Calculations on Sn2Ga (C2/m, no. 12) with DFT (r2SCAN) yield a mean distance from the Ga site to its 12 nearest neighbours of 3.198 Å.

Calculations on SnGa (C2/m, no. 12) with DFT (PBEsol) yield a mean distance from the Ga site to its 12 nearest neighbours of 3.185 Å.

Calculations on Pt5Ga (C2/m) with DFT (r2SCAN) yield a mean distance from the Ga site to its 12 nearest neighbours of 2.743 Å.